Computed values

## orthorhombic Ni₂IrPt₃ (space group Cmmm, No. 65)
DFT-r2SCAN results
average Bader charge of Ni: 0.43 e
average Bader charge of Ir: 0.05 e
average Bader charge of Pt: -0.30 e

## tetragonal Co₂Zn (space group I4/mmm, No. 139)
DFT-r2SCAN results
average Bader charge of Co: -0.04 e
average Bader charge of Zn: 0.07 e

## rhombohedral SrY₆OsBr₁₂ (space group R3̄, No. 148)
r2SCAN+rVV10 results
average Bader charge of Sr: 1.58 e
average Bader charge of Y: 1.79 e
average Bader charge of Os: -3.06 e
average Bader charge of Br: -0.77 e

## Li2CuSn (space group F-43m)
DFT-r2SCAN results
average Bader charge of Li: 0.85 e
average Bader charge of Cu: -0.68 e
average Bader charge of Sn: -1.02 e

## tetragonal ScPt₂Zn₄ (space group P4₂/mnm, No. 136)
DFT-r2SCAN results
average Bader charge of Sc: 1.70 e
average Bader charge of Pt: -1.45 e
average Bader charge of Zn: 0.30 e

## Ni2Pd (space group Pnma)
DFT-r2SCAN results
average Bader charge of Ni: 0.15 e
average Bader charge of Pd: -0.31 e

## Ca6FeN5 (space group P63/mcm)
DFT-r2SCAN results
average Bader charge of Ca: 1.42 e
average Bader charge of Fe: 0.77 e
average Bader charge of N: -1.86 e

## trigonal Ba₂N (space group P3̄m1, No. 164)
r2SCAN+rVV10 results
average Bader charge of Ba: 0.95 e
average Bader charge of N: -1.81 e